Crystal & Space group & Case & Method & Remark & Result \\
\hline
bare Re(0001) & - & ordered monolayer of the amine C18H39N (R-NH2 → RNH2*, R = octadecyl), 4.36 molecules per nm², 2 per cell & r²SCAN+rVV10 on rev-vdW-DF2 geometries & this kind of calculation missed its lab check; such changes were mostly too negative & Φ$_{coated}$ − Φ$_{uncoated}$ -3.03 eV \\
ruthenium aluminide & Pm-3m, no. 221 & In diffusion by exchange with a vacancy, Ru sublattice, paired with V_Ru, rich limits at the elemental references or the onset of spontaneous vacancy formation, other compounds not considered & PBEsol on r²SCAN geometries & the same calculation in r2SCAN missed its lab check; an upper bound; diffusion in real samples may be far faster & activation energy of diffusion with equilibrium vacancies, Ru-rich 4.07 eV; activation energy of diffusion with equilibrium vacancies, Al-rich 2.82 eV \\
AlAs (F-43m) with Cd on 3.12% of the Al sites (6.8×10²⁰ cm⁻³) & - & periodic array of neutral dopants, at the undoped r2SCAN lattice, no spin-orbit coupling & DFT (r2SCAN) & the same calculation in HSE06 missed its lab check & computed change in the gap between the host-like VBM and CBM on doping -0.086 eV \\
TiSi$_{2}$O$_{6}$ glass & - & one NH3 molecule, at one cell's bottleneck, in a ring of 3 Ti, 3 Si and 6 O atoms, centred 1.84 Å from the nearest atom of the undisturbed glass, closest contact H to O 2.00 Å & rev-vdW-DF2 on r²SCAN+rVV10 geometries & not checked against measurements; a learned potential made the glass & permeation barrier (highest point on the lowest-barrier path through the glass, relative to the free gas) 0.49 eV; diffusion energy barrier ΔE$_{diff}$ (top of the easiest pathway through the glass, with the lowest-energy site as zero) 1.47 eV \\
(111) facet of Y$_{2}$O$_{3}$ in the bixbyite structure, hydroxylated to 3.1 bridging OH per nm² & - & O atom (in C2F3O2; bonded to C, and to Y of the surface) of the adsorbed product of the step OH* + CF3COOH → O2CCF3* + H2O, adsorbed at a surface density of 0.52 × 10¹⁴ per cm² & r²SCAN on r²SCAN+rVV10 geometries & the product may have lower forms & ground-state q$_{Bader}$(O) -1.25 e \\
magnesium and tungsten co-doped HfO$_{2}$, monoclinic P21/c polymorph, 6.25% and 6.25% of cation sites respectively & - & zero pressure, one Hf$_{28}$Mg$_{2}$W$_{2}$O$_{64}$ SQS & DFT (r2SCAN) & not checked against measurements & computed band gap E$_{g}$ (counting any defect levels) 2.8 eV \\
aqueous ClO⁻ oxidation of the corner Si(OH)-Si bond on an H-terminated Si10 cage representing Si(111) & - & etchant conc. 1 M, single-step oxidation, 3 added explicit H₂O & PBE0-D3(BJ)/SMD//B3LYP-D4 & this method missed its lab check & ΔG$_{RC}$ relative to isolated reactants (T = 25 °C) 9.9 kJ/mol; Gibbs energy of the transition state relative to the separated reactants (2 Si-O bonds form, Si-Si breaks and O-Cl breaks, 25 °C) 42.7 kJ/mol; Gibbs free energy of the product complex relative to the separated reactants at 25 °C -436.9 kJ/mol \\
cassiterite (tin dioxide) & - & substitutional Ni on the Sn site, charge -1, spin 3/2, about D2h symmetry, nucleus: Sn with 6 O at 2.05 to 2.09 Å, 3.67 Å from the atom with the most spin, mean of 4 alike & hybrid DFT (HSE06) & the ground state is unsure; the isotropic part lacks core polarization & principal ¹¹⁹Sn hyperfine coupling constant of smallest magnitude -0.47 MHz; A(¹¹⁹Sn) principal value (middle in magnitude) 3.38 MHz; largest-magnitude principal value of the ¹¹⁹Sn hyperfine tensor 3.68 MHz \\
uncovered monoclinic HfO$_{2}$ (-111) & - & ligand transfer O* + GeF4 → O-GeF3* + F*, which hands F to a top Hf atom (originally bonded to 6 O), 1.31 nm² supercell & r²SCAN+rVV10 & - & zero-point energy contribution to the adsorption energy prior to reaction 0.06 eV; zero-point correction to ΔE$_{r}$, infinitely separated reactants to product 0.04 eV \\
NH$_{2}$/NH-terminated β-Si$_{3}$N$_{4}$(0001) (6.0 NH$_{2}$ nm⁻², 6.0 NH nm⁻²) & - & reaction N-SiH2(NHtBu)* + NH2 → N-SiH2(NH2)* + NHtBu (ligand's substitution by a radical; following N-H* + SiH2(NHtBu)2 → N-SiH2(NHtBu)* + tBuNH2; the grafted Si is bonded to one NH of the surface), 1.50 nm² supercell & HSE06-D3(BJ)//r²SCAN+rVV10 & not checked against measurements & E(separated products) − E(separated reactants) -0.23 eV; energy change from separated reactants to products still adsorbed on the surface -0.62 eV; desorption energy of the gas-phase product 0.38 eV \\
Mn_Si at the Σ3 (112)[1-10] STGB in fluorite-type CoSi$_{2}$ & - & boundary loaded with 0.96 solute atoms per nm² & LDA + Landauer transport & the same calculation in r2SCAN missed its lab check on pure metals' clean boundaries; what a magnetic solute adds depends strongly on the functional; may not be converged & Δγ$_{GB}$ (specific resistance change from the clean GB) 0.12 fΩ m²; RA 1.70 fΩ m²; ⟨R⟩, average electron reflection probability 58.3 %; area-normalized Landauer conductance 0.3419 ×10¹⁵ S/m² \\
ordered Hf$_{0.5}$Zr$_{0.5}$O$_{2}$ & Pc, no. 7 & pair made of substitutional La on the Zr site and substitutional W on the Hf site, polar orthorhombic phase, Hf and Zr in alternate (001) planes, charge 0, spin 1/2, about C1 symmetry, nucleus: Hf with 7 O at 2.04 to 2.25 Å, 3.84 Å from the atom with the most spin & DD-PBE0 on HSE06 geometries & hardly checked against measurements for such a metal; the isotropic part lacks core polarization & ¹⁷⁷Hf isotropic hyperfine parameter a$_{iso}$ 4.36 MHz; axial part (A∥ − A$_{iso}$)/2 of the ¹⁷⁷Hf hyperfine tensor 0.45 MHz \\
pristine β-Ga$_{2}$O$_{3}$(010) & - & surface O atom (bonded to Ga, and to Si of the adsorbate; 0.5 Å above the adsorbate-free surface's top heavy atom) beside reacted Si2Cl6 (split into Cl4Si2 (on O) and 2 × Cl (on Ga)), adsorbed at a surface density of 0.73 × 10¹⁴ per cm² & HSE06 ΔSCF on r²SCAN+rVV10 geometries & its lab check passed, but had no case like this; the surface is metastable, as it has a lower form; other products may be lower & O 1s binding energy (referenced to the vacuum level of the adsorbate-free surface, calibrated to one measured line) 537.11 eV; oxygen 1s core-electron binding energy shift (ΔCEBE) from the same level in the substrate 0.82 eV \\
α-quartz germanium dioxide & - & substitutional Sr on the Ge site & hybrid DFT (HSE06) & this charge state isn't settled & r$_{min}$(Sr–O), charge state q = +3 2.35 Å; off-center displacement of Sr (charge state +3) 1.17 Å; r$_{min}$(Sr–O), charge state q = 0 2.42 Å; off-center displacement of Sr (charge state 0) 1.42 Å; r$_{min}$(Sr–O), charge state q = -1 2.42 Å; off-center displacement of Sr (charge state -1) 1.22 Å \\
amorphous InGaZnO_x (In/Ga/Zn molar ratio 2/1/3) & - & O atom (neighbours Zn at 1.98 Å (which has 4 O), In at 2.05 Å (4 O), In at 2.22 Å (6 O); 2.28 Å from the defect) at an O vacancy (charge +2; the missing O was bonded to 3 In and 1 Zn; nearest metals Zn at 2.1 Å, In at 2.2 Å, In at 2.4 Å, In at 2.6 Å and In at 3.5 Å), broadening of 1 eV, energy axis shifted so the ZnO peak matches experiment & LAK with a full core hole on r²SCAN geometries & not checked against measurements; a learned potential made the glass; includes a lasting rearrangement of the glass & O K-edge XAS peak cross-section (1st of 4 peaks) 0.83 Mb; O K-edge XAS peak cross-section (peak 2 of 4) 1.10 Mb; peak absorption cross section σ$_{peak}$ at the oxygen K edge (3rd peak out of 4) 0.57 Mb; oxygen K-edge X-ray absorption cross section at peak 4 of 4 0.41 Mb \\
amorphous InGaZnO_x (In/Ga/Zn molar ratio 1/1/4) & - & O atom (bonded to 1 Ga and 3 Zn at 1.83 to 2.39 Å), quenched structure 5, no defects & LAK on r²SCAN geometries & such values missed their lab check; a learned potential made the glass; the sign means little, as η is near 1 & ¹⁷O QCC (C_Q) -3.38 MHz \\
uncovered (110) face of tungsten & - & band of the symmetric C-H stretch of CH3 bonded to Si (one mode per cell) at the reacting site after the step SiMe3(NMe2) → SiMe3* + NMe2*, 1.1 nm² surface cell & DFT (PBEsol) & the product may have lower forms & bond length averaged over the stretching bonds 1.105 Å \\
amorphous InGaZnO_x (In/Ga/Zn molar ratio 1/2/1) & - & O atom (bonded to 2 In and 1 Zn; 3.03 Å from the defect) at an O vacancy (charge +2; the missing O was bonded to 2 In, 1 Ga and 1 Zn; nearest metals In at 2.3 Å, In at 2.5 Å, Ga at 2.5 Å, Zn at 2.5 Å and In at 3.3 Å) & DFT (r2SCAN) & such values missed their lab check; a learned potential made the glass & ¹⁷O QCC (C_Q) 5.16 MHz; EFG tensor asymmetry 0.45 \\
cubic scandium oxide & - & W at an interstitial site & hybrid DFT (HSE06) & a lower state may be missing; spin-orbit coupling matters here, and is left out; less sure for a partly filled d or f shell; a charge may not be stable; the host's gap may be too narrow; this method missed its lab check & (3+/2+) defect level above the top of the valence band 3.07 eV; (3+/2+) defect level below the bottom of the conduction band 2.65 eV; (2+/+) defect level above the top of the valence band 3.28 eV; (2+/+) defect level below the bottom of the conduction band 2.43 eV \\
H/Si(100)-(2×1) (1 H per dimer atom, then H → Cl at 1.7 nm⁻²) & - & recoil ejection of SiCl from the surface, recoil: 10.16 eV to whole SiCl, direction: outward normal, Si-Si bonds to surface: 3, depth of group's Si below highest atom: 1.95 Å, cell: 1.18 nm², temperature: 0 K, one trajectory & r²SCAN molecular dynamics & - & increase in potential energy at t = 115.71 fs 8.09 eV; increase in potential energy at t = 150.91 fs 8.21 eV \\
bare cubic zinc-blende ZnS(110) & - & etch step *SH + *SH → *S + H2S(g) (H2S forming from SH and a neighbouring SH; once the site has reacted with 2 HF), 1.22 nm² supercell & rev-vdW-DF2//r²SCAN+rVV10 & not checked against measurements & desorption energy of the volatile product 0.67 eV \\
uncovered (111) face of iridium & - & W atom (in F5W; bonded to 5 F, and to Ir of the surface) of the adsorbed product of the step WF6 → WF5* + F*, adsorbed at a surface density of 0.98 × 10¹⁴ per cm² & PBEsol ΔSCF on r²SCAN+rVV10 geometries & its lab check passed, but had no case like this; its calibration, in a metal, may not carry over; the product may have lower forms; less sure for a transition metal in a compound & W 4f7/2 core-level binding energy (CLBE, Fermi-level reference, aligned to one measured peak) 33.97 eV \\
A-lanthanum oxide & - & pair made of substitutional Hf on the La site and H at an interstitial site, charge +2, C1 symmetry, local vibrational mode: the highest of 3 found about its light atoms, mainly a stretch of O-H & DFT (r2SCAN) & rough, as the stretch pulls hard on its neighbours & harmonic frequency shift on replacing the defect's hydrogen with deuterium -858.6 cm^-1; harmonic frequency ratio r = ω(H)/ω(D) for deuterium substitution of the defect's hydrogen 1.370; harmonic wavenumber shift Δν for ¹⁸O-for-¹⁶O substitution at one oxygen atom 0.99 Å from the defect's hydrogen -11.3 cm^-1 \\
gaseous SnMe3Et & - & name: ethyltrimethyltin & G0W0@ωB97X-D3(BJ)//ωB97X-D3(BJ) & not checked against measurements & negative of the energy of occupied level 2 relative to vacuum, counted from the highest, degenerate levels grouped 10.0 eV; negative of the energy of occupied level 3 relative to vacuum, counted from the highest, degenerate levels grouped 12.5 eV; negative of the energy of occupied level 4 relative to vacuum, counted from the highest, degenerate levels grouped 12.9 eV; negative of the energy of occupied level 5 relative to vacuum, counted from the highest, degenerate levels grouped 13.7 eV; negative of the energy of occupied level 6 relative to vacuum, counted from the highest, degenerate levels grouped 14.0 eV; negative of the energy of occupied level 7 relative to vacuum, counted from the highest, degenerate levels grouped 14.3 eV \\